DFT results

LiYRuH6 [F-43m] | r2SCAN | main component Vzz of the EFG tensor at Li: 0.00 ×10²¹ V/m² | main component Vzz of the EFG tensor at Y: 0.00 ×10²¹ V/m² | main component Vzz of the EFG tensor at Ru: 0.00 ×10²¹ V/m² | main component Vzz of the EFG tensor at H: 0.89 ×10²¹ V/m² | EFG asymmetry parameter η at the H site: 0.44 | size of the H NMR quadrupolar coupling CQ: 0.062 MHz
NiGaAl [Pnma] | r2SCAN | main component Vzz of the EFG tensor at Ni: -2.31 ×10²¹ V/m² | EFG asymmetry parameter η at the Ni site: 0.51 | size of the Ni NMR quadrupolar coupling CQ: 9.03 MHz | highest Ni NQR frequency: 4.71 MHz | main component Vzz of the EFG tensor at Ga: 9.06 ×10²¹ V/m² | EFG asymmetry parameter η at the Ga site: 0.93
BaCaPdSi3 [Fmmm] | r2SCAN | main component Vzz of the EFG tensor at Ba: -6.24 ×10²¹ V/m² | EFG asymmetry parameter η at the Ba site: 0.25 | size of the Ba NMR quadrupolar coupling CQ: 35.6 MHz | highest Ba NQR frequency: 18.0 MHz | main component Vzz of the EFG tensor at Ca: -1.23 ×10²¹ V/m² | EFG asymmetry parameter η at the Ca site: 0.08
Fe(CO3)(SO4) [P-1] | r²SCAN+U+rVV10 | main component Vzz of the EFG tensor at Fe: -2.26 ×10²¹ V/m² | EFG asymmetry parameter η at the Fe site: 0.20 | main component Vzz of the EFG tensor at C: 2.76 ×10²¹ V/m² | EFG asymmetry parameter η at the C site: 0.19 | main component Vzz of the EFG tensor at S: -1.60 ×10²¹ V/m² | EFG asymmetry parameter η at the S site: 0.38
SrCu2Ga [R-3m] | r2SCAN | main component Vzz of the EFG tensor at Sr: -7.56 ×10²¹ V/m² | EFG asymmetry parameter η at the Sr site: 0.00 | size of the Sr NMR quadrupolar coupling CQ: 55.8 MHz | highest Sr NQR frequency: 9.29 MHz | main component Vzz of the EFG tensor at Cu: 6.39 ×10²¹ V/m² | EFG asymmetry parameter η at the Cu site: 0.00
RbBeVO4 [Pna21] | r2SCAN | main component Vzz of the EFG tensor at Rb: 3.14 ×10²¹ V/m² | EFG asymmetry parameter η at the Rb site: 0.37 | size of the Rb NMR quadrupolar coupling CQ: 10.1 MHz | highest Rb NQR frequency: 5.18 MHz | main component Vzz of the EFG tensor at Be: 0.069 ×10²¹ V/m² | EFG asymmetry parameter η at the Be site: 0.67
AgNi(SO4)2 [C2/m] | r²SCAN+U | main component Vzz of the EFG tensor at S: -0.36 ×10²¹ V/m² | EFG asymmetry parameter η at the S site: 0.57 | size of the S NMR quadrupolar coupling CQ: 0.604 MHz | highest S NQR frequency: 0.318 MHz
C14H20N2O10 [P-1] | r²SCAN+rVV10 | main component Vzz of the EFG tensor at N: -12.6 ×10²¹ V/m² | EFG asymmetry parameter η at the N site: 0.05 | size of the N NMR quadrupolar coupling CQ: 6.24 MHz | highest N NQR frequency: 4.76 MHz